Holes in CuMg2GaSe4 (space group I-42m) was studied in HSE06 + SOC, where its absolute Seebeck coefficient S(T = 300 K) at doping level N = 1e+18 cm⁻³ equals 539 uV/K, its absolute Seebeck coefficient S(T = 300 K) at doping level N = 1e+19 cm⁻³ equals 346 uV/K, its absolute Seebeck coefficient S(T = 300 K) at doping level N = 1e+20 cm⁻³ equals 181 uV/K and its absolute Seebeck coefficient S(T = 300 K) at doping level N = 1e+21 cm⁻³ equals 76 uV/K.

Holes in ReO3-type aluminum fluoride was studied in r2SCAN + SOC, where its absolute Seebeck coefficient S(T = 600 K) at doping level N = 1e+18 cm⁻³ equals 861 uV/K, its absolute Seebeck coefficient S(T = 600 K) at doping level N = 1e+19 cm⁻³ equals 662 uV/K, its absolute Seebeck coefficient S(T = 600 K) at doping level N = 1e+20 cm⁻³ equals 464 uV/K and its absolute Seebeck coefficient S(T = 600 K) at doping level N = 1e+21 cm⁻³ equals 266 uV/K.